DFT results

| crystal | space group | system | method | n(589 nm) with excitonic effects | experiment |
|---|---|---|---|---|---|
| HfSn3O8 | P-4m2 | - | HSE06+BSE | 1.972 | - |
| Al3 B1 N4 | P4̄3m, no. 215 | under biaxial strain of +0.5% in the (110) plane | HSE06+BSE | 2.225 | - |
| Br1 Cl1 Ge1 | C2/m, no. 12 | 4 GPa | HSE06+BSE | 2.715 | - |
| ordered Sc₀.₂₅Ga₀.₂₅Al₀.₅N | Cm, no. 8 | ε = -3% along [001], all other strain components zero | HSE06+BSE | 2.413 | - |
| Cd1 Cl6 Cs1 Rb1 Sn1 | R3, no. 146 | - | HSE06+BSE | 2.246 | - |
| ordered In₀.₅GaAl₀.₅O₃ | R3̄, no. 148 | under biaxial strain of -0.75% in the (0001) plane | HSE06+BSE | 1.972 | - |
| Be2 Mg1 S2 Se1 | Cc, no. 9 | uniaxially strained by +2.4% along [001] | HSE06+BSE | 2.425 | - |
| BaPbTi2O6 | Pmm2 | - | HSE06+BSE | 2.515 | - |
| baddeleyite-type HfO₂ | - | - | HSE06+BSE | 2.224 | HfO2 (monoclinic, P21/c): refractive index = 1.88 (film, at 630 nm, sputtered 120 min, 410 nm thick, spectrophotometry) |
| CuAgB2S4 | I-4 | - | HSE06+BSE | 2.868 | - |
| Cs3 F2 I1 | P3̄m1, no. 164 | - | HSE06+BSE | 1.795 | - |
| RbYO2 | P63/mmc | - | HSE06+BSE | 2.011 | - |